DFT results

Crystal, Space group, System, Functional, Remark, Reciprocal of the direction-averaged inverse hole effective mass [m₀]
SnGeBi4Te8, Cm, +1.5% uniaxial strain along [010], rev-vdW-DF2, doubtful: the gap is so narrow that the bands may be inverted, 0.259